Calculated properties

formula & space group & system & theory & remark & result \\
\hline
MgGa3 & Pm-3m & - & PET-OMat-S (machine-learned potential) & - & minimum optical phonon frequency ω$_{min}$ at the Γ point (imaginary modes negative) 92.44 1/cm \\
HfZrS4 & P21/c & - & DFT (PBEsol) & - & calculated minimum direct energy gap 0.344 eV \\
TiSn3S8 & P-3m1 & - & PBE+D3(BJ) & - & formation energy per atom -0.72 eV/atom \\
BaNi$_{2}$As$_{2}$O$_{8}$ & R$\bar{3}$ & keeping the BaNi$_{2}$P$_{2}$O$_{8}$ lattice & DFT (PBEsol) & - & avg. NN distance r$_{NN}$ 1.834 Å; As-site bond length averaged over the 4 nearest neighbours 1.714 Å \\
Ga$_{3}$Al$_{3}$As$_{5}$Sb & Cm & - & DFT (PBE) & - & calculated energy band gap 0.40 eV \\
In$_{3}$GaTe$_{2}$S$_{2}$ & P3m1 & biaxially strained by +1.5% in the (0001) plane & PET-MAD-S 1.6+D3(BJ) (machine-learned potential) & - & elastic strain energy 3.329 meV per atom; mean in-plane stress σ$_{∥}$ (positive = tensile) 1.183 GPa \\
Ag$_{5}$CrF$_{8}$ & R$\bar{3}$m & - & PBE+U & - & cell length a 6.711 Å; cell parameter along the c axis 18.60 Å \\
ZrPdPb$_{2}$ & P4/nmm & - & PET-MAD-S 1.6 (machine-learned potential) & - & atomic volume 22.5 A^3/atom \\
AgCd$_{2}$AlTe$_{4}$ & Amm2 & - & PBE+D4 & doubtful: it includes the strain energy of another functional's geometry & ΔE relative to the Pmm2 configuration -15.71 meV per atom \\
FeHfO$_{3}$ & R$\bar{3}$ & - & DFT (PBE) & - & Voigt–Reuss–Hill shear modulus 26.49 GPa; VRH-averaged elastic modulus E 75.28 GPa; elastic stiffness constant C$_{11}$ 264.0 GPa; elastic stiffness constant C$_{12}$ 144.7 GPa; elastic stiffness constant C$_{13}$ 112.2 GPa; elastic stiffness constant C$_{33}$ 192.3 GPa \\
Ag$_{3}$In$_{3}$SnSb & Pmm2 & +1.2% uniaxial strain parallel to [010] & MACE-MPA-0 (machine-learned potential) & doubtful: it relaxed to a cell whose proportions differ from the given one's by over 8% & elastic strain energy 0.194 meV per atom; σ (uniaxial, tension positive) 0.202 GPa \\
ordered Hf$_{0.5}$Ti$_{0.5}$Si$_{2}$ & F222 & pressurized to 7.5 GPa & DFT (PBE) & - & density of states N(E) averaged over approximately E$_{F}$ ± 0.2 eV 0.338 states/eV per atom \\